r2SCAN meta-GGA predicts that tetragonal Pd2Pt2Ca2P3 in I-4m2, no. 119 has a density of states within about 0.2 eV of the Fermi energy of 0.370 states/eV per atom.